First-principles data

r2SCAN+rVV10 gives SrCa2Ni (Cmcm) a mean atoms-in-molecules (AIM) basin volume for Sr of 28.0 Å3, a mean atoms-in-molecules (AIM) basin volume for Ca of 26.4 Å3 and a mean atoms-in-molecules (AIM) basin volume for Ni of 48.8 Å3.

r2SCAN+rVV10 predicts that C12H12Cu2N8 (P21/c) has a mean atoms-in-molecules (AIM) basin volume for Cu of 13.8 Å3, a mean atoms-in-molecules (AIM) basin volume for C of 8.3 Å3, a mean atoms-in-molecules (AIM) basin volume for N of 16.8 Å3 and a mean atoms-in-molecules (AIM) basin volume for H of 6.1 Å3.

DFT-r2SCAN predicts that Ho4NiGa12 (Im-3m) has a mean atoms-in-molecules (AIM) basin volume for Ho of 16.1 Å3, a mean atoms-in-molecules (AIM) basin volume for Ni of 15.0 Å3 and a mean atoms-in-molecules (AIM) basin volume for Ga of 18.8 Å3.

DFT-r2SCAN gives ScNbNi2Sn2 (R3m) a mean atoms-in-molecules (AIM) basin volume for Sc of 11.3 Å3, a mean atoms-in-molecules (AIM) basin volume for Nb of 16.0 Å3, a mean atoms-in-molecules (AIM) basin volume for Ni of 17.0 Å3 and a mean atoms-in-molecules (AIM) basin volume for Sn of 24.1 Å3.

DFT-r2SCAN gives CaMnRuAs2 (I-4m2) a mean atoms-in-molecules (AIM) basin volume for Ca of 14.1 Å3, a mean atoms-in-molecules (AIM) basin volume for Mn of 12.0 Å3, a mean atoms-in-molecules (AIM) basin volume for Ru of 19.4 Å3 and a mean atoms-in-molecules (AIM) basin volume for As of 23.7 Å3.

r2SCAN+rVV10 predicts that Rb2Li2ThSe4 (C2/m) has a mean atoms-in-molecules (AIM) basin volume for Rb of 29.1 Å3, a mean atoms-in-molecules (AIM) basin volume for Li of 3.7 Å3, a mean atoms-in-molecules (AIM) basin volume for Th of 22.0 Å3 and a mean atoms-in-molecules (AIM) basin volume for Se of 41.3 Å3.

r2SCAN+U predicts that NiBO3 (R-3c) has a mean atoms-in-molecules (AIM) basin volume for Ni of 7.6 Å3, a mean atoms-in-molecules (AIM) basin volume for B of 1.4 Å3 and a mean atoms-in-molecules (AIM) basin volume for O of 11.0 Å3.

DFT-r2SCAN gives Tl2AgScF6 (Fm-3m) a mean atoms-in-molecules (AIM) basin volume for Tl of 28.8 Å3, a mean atoms-in-molecules (AIM) basin volume for Ag of 18.0 Å3, a mean atoms-in-molecules (AIM) basin volume for Sc of 7.9 Å3 and a mean atoms-in-molecules (AIM) basin volume for F of 14.5 Å3.

DFT-r2SCAN predicts that Hf3CuN (Cmcm) has a mean atoms-in-molecules (AIM) basin volume for Hf of 15.4 Å3, a mean atoms-in-molecules (AIM) basin volume for Cu of 20.9 Å3 and a mean atoms-in-molecules (AIM) basin volume for N of 11.9 Å3.

DFT-r2SCAN gives Ca3Au2Zn4 (C2/m) a mean atoms-in-molecules (AIM) basin volume for Ca of 14.2 Å3, a mean atoms-in-molecules (AIM) basin volume for Au of 32.2 Å3 and a mean atoms-in-molecules (AIM) basin volume for Zn of 22.2 Å3.

r2SCAN+rVV10 gives Cs5PtSb2 (R-3m) a mean atoms-in-molecules (AIM) basin volume for Cs of 39.6 Å3, a mean atoms-in-molecules (AIM) basin volume for Pt of 36.6 Å3 and a mean atoms-in-molecules (AIM) basin volume for Sb of 53.6 Å3.

r2SCAN+rVV10 predicts that BiAuS2 (P1) has a mean atoms-in-molecules (AIM) basin volume for Bi of 23.4 Å3, a mean atoms-in-molecules (AIM) basin volume for Au of 24.9 Å3 and a mean atoms-in-molecules (AIM) basin volume for S of 25.3 Å3.

r2SCAN+rVV10 gives MnSnS3 (Pnma) a mean atoms-in-molecules (AIM) basin volume for Mn of 9.3 Å3, a mean atoms-in-molecules (AIM) basin volume for Sn of 21.2 Å3 and a mean atoms-in-molecules (AIM) basin volume for S of 23.3 Å3.

r2SCAN+U predicts that BaYPuO6 (P-31c) has a mean atoms-in-molecules (AIM) basin volume for Ba of 26.4 Å3, a mean atoms-in-molecules (AIM) basin volume for Y of 13.1 Å3, a mean atoms-in-molecules (AIM) basin volume for Pu of 13.2 Å3 and a mean atoms-in-molecules (AIM) basin volume for O of 17.6 Å3.

r2SCAN+rVV10 gives C7H7Cl5Ru (P-1) a mean atoms-in-molecules (AIM) basin volume for Ru of 14.4 Å3, a mean atoms-in-molecules (AIM) basin volume for C of 9.7 Å3, a mean atoms-in-molecules (AIM) basin volume for H of 5.7 Å3 and a mean atoms-in-molecules (AIM) basin volume for Cl of 28.9 Å3.

DFT-r2SCAN gives Sr3Au9Ga2 (Immm) a mean atoms-in-molecules (AIM) basin volume for Sr of 18.3 Å3, a mean atoms-in-molecules (AIM) basin volume for Au of 24.6 Å3 and a mean atoms-in-molecules (AIM) basin volume for Ga of 16.1 Å3.